First-principles data

Calculations on interstitial C impurity at the asymmetric Σ75 grain boundary (3 -4 0)/(2 -11 10) of bcc Mo, misorientation angle 52.2° (rank 42 among 140 sites, lowest MLIP energy first, solute density 0.67 nm⁻²) with PBEsol + Landauer transport (remark: the same calculation in r2SCAN missed its lab check on pure metals' clean boundaries) yield a specific resistance added to the clean boundary's of 0.025 fΩ m², a specific resistance of 0.932 fΩ m², a mean electron reflection probability (incident from the (3 -4 0) grain) of 53.5 %, a mean electron reflection probability (incident from the (2 -11 10) grain) of 52.8 % and a Landauer conductance per area of 0.5701 ×10¹⁵ S/m².
With PBEsol + Landauer transport, we obtain for N at a (10-11)[1-210] STGB in hcp Ru (interstitial solute, 7.6×10¹⁴ atoms/cm²) (remark: the same calculation in r2SCAN missed its lab check on pure metals' clean boundaries) a specific resistance added to the clean boundary's of 0.519 fΩ m², a specific resistance of 0.803 fΩ m², a mean electron reflection probability of 56.5 % and a Landauer conductance per area of 0.7040 ×10¹⁵ S/m².
With LAK + Landauer transport, we obtain for B at the Σ11 (113)[1-10] STGB of Cu (fcc) (interstitial solute, 4.72×10¹⁴ atoms/cm²) (remark: the same calculation in r2SCAN missed its lab check on pure metals' clean boundaries; may not be converged) a specific resistance added to the clean boundary's of 0.32 fΩ m², a specific resistance of 0.387 fΩ m², a mean electron reflection probability of 30.4 % and a Landauer conductance per area of 0.7867 ×10¹⁵ S/m².